Simulation summary

Within r2SCAN+rVV10, orthorhombic La$_3$P$_2$Te [Immm, orthorhombic] is found to have a mean atomic volume of 29.6 Å3/atom.
monoclinic Sb$_2$P$_4$O$_{13}$ [C2/c, monoclinic] was studied in r2SCAN+rVV10, where its average net Bader charge per Sb atom equals 2.22 e, its average net Bader charge per P atom equals 3.88 e and its average net Bader charge per O atom equals -1.54 e.
Within r2SCAN meta-GGA, CuPuSnS3 [P21/m] is found to have a mean Bader basin volume V$_{Bader}$ of Cu of 13.2 Å3, a mean Bader basin volume V$_{Bader}$ of Pu of 20.1 Å3, a mean Bader basin volume V$_{Bader}$ of Sn of 24.8 Å3 and a mean Bader basin volume V$_{Bader}$ of S of 26.7 Å3.
Within r2SCAN meta-GGA, orthorhombic Ti$_2$ZrGe [Cmcm, orthorhombic] is found to have an abs(C$_Q$) for Ti of 9.97 MHz, a highest pure quadrupole resonance frequency of titanium of 2.10 MHz, a V$_{zz}$(Ge) of -0.97 ×10²¹ V/m², a (V$_{xx}$ − V$_{yy}$)/V$_{zz}$ at the Ge site of 0.96, an abs(C$_Q$) for Ge of 4.58 MHz and a highest pure quadrupole resonance frequency of germanium of 0.703 MHz.
rhombohedral AgZr$_2$C [R$\bar{3}$m, rhombohedral] was studied in r2SCAN meta-GGA, where its Fermi-level density of states equals 0.61 per eV per atom.
rhombohedral Pu$_3$YO$_8$ [R$\bar{3}$m, rhombohedral] was studied in r2SCAN+U, where its C$_{abs}$/V of a small sphere in water (400–700 nm) equals 7.3 μm²/μm³ and its C$_{abs}$/V of a small sphere in water (700–1350 nm) equals 4.5 μm²/μm³.
Within r2SCAN+rVV10, orthorhombic SnClF (tin(II) chloride fluoride) [Pnma, orthorhombic] is found to have an electron density-of-states effective mass of 0.97 mₑ, a conduction band effective density of states N$_c$ at 300 K of 2.4e+19 cm^-3, a gap to the next-higher conduction band of 0.39 eV, a m$_h$ of 4.6 mₑ, a density-of-states mass m$_d$* for holes of 8.7 mₑ and a valence-band effective DOS at 300 K of 6.4e+20 cm^-3.
orthorhombic Mn$_2$Sc$_3$Si$_3$ [Cmcm, orthorhombic] was studied in r2SCAN meta-GGA, where its net magnetization equals 0.00 Bohr magnetons per atom.
Within r2SCAN meta-GGA, InGa3 [Fm-3m] is found to have a reflectivity (450 nm) of 94 %, a reflectivity (550 nm) of 94 %, a reflectivity (633 nm) of 94 % and a reflectivity (650 nm) of 94 %.
Within r2SCAN+rVV10 shifted to the HSE06 gap, RaAtF [P4/nmm] is found to have a long-wavelength refractive index of 2.01, an electronic part of the relative permittivity (ε$_{el}$) of 4.02, a n(589 nm) of 2.07, a long-wavelength birefringence of 0.010, a refractive-index anisotropy at 589 nm of 0.011 and an Abbe number of 23.
triclinic C$_9$H$_7$BrCuN$_3$O$_2$ [P$\bar{1}$, triclinic] was studied in r2SCAN+rVV10, where its B$_0$ equals 23 GPa.
Within r2SCAN meta-GGA, tetragonal SnV$_2$Nb [P4/mmm, tetragonal] is found to have a mean Bader basin volume V$_{Bader}$ of Nb of 17.9 Å3, a mean Bader basin volume V$_{Bader}$ of V of 13.0 Å3 and a mean Bader basin volume V$_{Bader}$ of Sn of 22.3 Å3.
Within r2SCAN meta-GGA, monoclinic BaAgC$_2$O$_6$ [C2/c, monoclinic] is found to have a critical temperature for antiferromagnetic order of 30 K, a mean-field ordering temperature of 43 K, an asymptotic Curie temperature of -18 K, a width of the magnon spectrum of 29 meV, a maximum spin wave speed c$_{max}$ of 12 km/s and a lowest magnon propagation speed of 4.0 km/s.
Within r2SCAN meta-GGA, monoclinic Rh$_2$Ta [C2/m, monoclinic] is found to have a reflectivity (450 nm) of 58 %, a reflectivity (550 nm) of 56 %, a reflectivity (633 nm) of 55 % and a reflectivity (650 nm) of 55 %.
Within r2SCAN+rVV10 shifted to the HSE06 gap, Cs4GeSe4 [P42/nmc] is found to have a lowest photon energy with direct absorption coefficient α$_{dir}$ ≥ 1 μm⁻¹ of 3.22 eV, a calculated absorption onset energy minus bandgap of 0.27 eV, a lowest photon energy with direct absorption coefficient α$_{dir}$ ≥ 10 μm⁻¹ of 3.46 eV, an α$_{direct}$ at λ = 589 nm of 0.00 per μm and a photovoltaic efficiency limit of a 0.5 μm film from direct optical transitions of 2.9 %.
Within r2SCAN meta-GGA, Ca6AgZn5 [Cmmm] is found to have a lightness (L*) of 75, an a* of 2, a CIELAB b* of -4 and a CIELAB chroma C* of 4.
Within r2SCAN meta-GGA, orthorhombic InTi [Pmma, orthorhombic] is found to have a mean atomic volume of 19.5 Å3/atom.
monoclinic Cr$_3$Sc$_2$Ge$_4$ [P2$_1$/c, monoclinic] was studied in r2SCAN meta-GGA, where its plasma energy ħω_p equals 1.37 eV, its v$_F$,rms equals 1.53 ×10⁵ m/s, its λ × ρ$_0$ equals 43.7 ×10⁻¹⁶ Ω m², its minimum plasma frequency equals 1.17 eV, its largest intraband plasma frequency equals 1.62 eV and its resistivity–mean free path product along the best axis equals 31.8 ×10⁻¹⁶ Ω m².
Within r2SCAN meta-GGA, tetragonal CuZr$_3$ [P4/mmm, tetragonal] is found to have a B$_0$ of 106 GPa.
Cs4AuHF2 [P2/m] was studied in r2SCAN+rVV10, where its distance to the convex hull equals 69 meV per atom, its cohesive energy per atom equals 2.93 eV per atom, its crystal density equals 4.98 g/cm³ and its formation energy per atom including spin-orbit coupling equals -1.531 eV per atom.
Within r2SCAN+U+rVV10 shifted to the HSE06 gap, monoclinic CoO$_2$ (cobalt dioxide) [C2/m, monoclinic] is found to have a calculated absorption onset energy minus bandgap of 0.67 eV, a lowest photon energy with direct absorption coefficient α$_{dir}$ ≥ 10 μm⁻¹ of 2.90 eV, an α$_{direct}$ at λ = 589 nm of 0.00 per μm and a photovoltaic efficiency limit of a 0.5 μm film from direct optical transitions of 4.7 %.
Within r2SCAN meta-GGA, monoclinic C$_{14}$H$_{14}$MnN$_{10}$ [P2$_1$/c, monoclinic] is found to have a critical temperature for antiferromagnetic order of 68 K, a mean-field ordering temperature of 164 K, an asymptotic Curie temperature of -167 K, a width of the magnon spectrum of 17 meV, a maximum spin wave speed c$_{max}$ of 11 km/s and a lowest magnon propagation speed of 0.20 km/s.
Within HSE06 hybrid DFT, monoclinic V$_2$TlCs$_3$Br$_9$ [C2/m, monoclinic] is found to have a calculated band gap of 0.57 eV.
Within r2SCAN+rVV10, La4SbTe3 [Cmmm] is found to have a Fermi-level density of states of 0.54 per eV per atom.
Within r2SCAN meta-GGA, orthorhombic SnTi$_2$ [Cmcm, orthorhombic] is found to have an elastic stiffness constant C$_{44}$ of 60.3 GPa, an elastic stiffness constant C$_{55}$ of 97.9 GPa and an elastic stiffness constant C$_{66}$ of 61.9 GPa.
monoclinic In$_3$MgSr$_3$ [C2/m, monoclinic] was studied in r2SCAN meta-GGA, where its mean Bader basin volume V$_{Bader}$ of Sr equals 23.8 Å3, its mean Bader basin volume V$_{Bader}$ of Mg equals 12.8 Å3 and its mean Bader basin volume V$_{Bader}$ of In equals 51.4 Å3.
rhombohedral Al$_3$NaFr$_2$F$_{12}$ [R$\bar{3}$m, rhombohedral] was studied in r2SCAN meta-GGA, where its average electron effective mass equals 0.46 mₑ.
tetragonal BiYTe [I4/mmm, tetragonal] was studied in r2SCAN+rVV10, where its average net Bader charge per Y atom equals 1.78 e, its average net Bader charge per Bi atom equals -0.52 e and its average net Bader charge per Te atom equals -1.26 e.
Within r2SCAN meta-GGA, monoclinic Al$_3$YO$_6$ [C2/c, monoclinic] is found to have an effective hole mass along a direction tilted 37° from the c axis of 1.6 mₑ, a m*$_h$,b of 5.2 mₑ and an effective hole mass along a direction tilted 37° from the normal to the b–c plane of 6.9 mₑ.
Within r2SCAN meta-GGA, orthorhombic Cu$_3$La [Pnma, orthorhombic] is found to have an orbital-resolved DOS at E$_F$ for La 5d (eV⁻¹ per La atom) of 0.85, an orbital-resolved DOS at E$_F$ for La 4f (eV⁻¹ per La atom) of 0.093 and an orbital-resolved DOS at E$_F$ for Cu 3d (eV⁻¹ per Cu atom) of 0.074.
tetragonal GaCo$_2$Mg [P4/mmm, tetragonal] was studied in r2SCAN meta-GGA, where its abs(C$_Q$) for Co equals 15.5 MHz, its highest pure quadrupole resonance frequency of cobalt equals 3.07 MHz, its V$_{zz}$(Ga) equals 1.62 ×10²¹ V/m², its (V$_{xx}$ − V$_{yy}$)/V$_{zz}$ at the Ga site equals 0.82, its abs(C$_Q$) for Ga equals 6.69 MHz and its highest pure quadrupole resonance frequency of gallium equals 3.70 MHz.
monoclinic PtLa$_2$Ge [P2$_1$/m, monoclinic] was studied in r2SCAN meta-GGA, where its number of electrons in occupied 5d states per La atom equals 2.0, its occupied La 5d band center relative to the Fermi level equals -2.31 eV, its number of electrons in occupied 4f states per La atom equals 0.2, its occupied La 4f band center relative to the Fermi level equals -1.76 eV, its number of electrons in occupied 5d states per Pt atom equals 8.9 and its occupied Pt 5d band center relative to the Fermi level equals -3.37 eV.